With HSEsol, we obtain for a (100) surface slab of protactinium diantimonide (PaSb2) (approximately 9 Å thick, with As on the outermost Sb sites) an EA of 4.03 eV.
Calculations on a (11-20) slab of Li3AgPCl in R3m, #160 (10.6 Å thin film) with HSE06@PBE yield an E_vac − E_VBM of 4.94 eV.
With LDA, we obtain for neutral antisite Mn on the Li sublattice (MnLi) (site 2 of 3) in layered Li2MnO3 in C2/m, #12 (supercell size: 36 atoms) a mean outward NN displacement Δr around the defect of -0.055 Å and a max. displacement of host atoms of 0.093 Å.
Calculations on titanium monosilicide (TiSi) in Cmmm, #65 with PET-OMat-S (machine-learned potential) yield an enthalpy of formation of -0.54 eV atom⁻¹. Measurements on TiSi (Pnma) find a formation enthalpy of -164.6 kJ/mol (298 K).
Calculations on a (101) slab of NaGaSe2 in I4/mcm, #140 (7.4 Å thin film) with PBE yield an E_vac − E_VBM of 5.43 eV.
With PBEsol, we obtain for Pb substituting for In in Sc3InGa2N6 in Cm (1 in 4) (remark: doubtful) a cell spin magnetic moment of 0.294 μB and a max. atomic spin moment ms of 0.040 μB.
Calculations on a F-for-O substitution (FO) in SiGeN2O in P2_1, #4 (25% F-doped) with r2SCAN yield a cell spin magnetic moment of 1 μB and a max. atomic spin moment ms of 0.348 μB.
Calculations on a (110) slab of hafnium silicate (HfSiO4) in I4_1/amd, #141 (9.4 Å thin film) with PBE yield a mean nearest-neighbour (NN) spacing of 1.726 Å, a z_max − z_min of the slab's atomic positions of 8.911 Å and a minimum nearest-neighbour distance of 1.631 Å.